Computed values

optB88-vdW gives tetragonal InPt$_{2}$Y$_{2}$ (space group P4/mbm, tetragonal) a volume of 22 Å³/atom.
HSE06+D3 gives C4Br4S3 (space group P-1) (+0.75% biaxial strain in the (010) plane) a volume of 25 Å³/atom.
PET-OMat-S (machine-learned potential) gives trigonal GaIrO$_{6}$Sr (space group P312, trigonal) a volume of 14 Å³/atom.
MS2 gives cubic C$_{4}$Ta$_{3}$V (space group Pm$\bar{3}$m, cubic) a volume of 11 Å³/atom.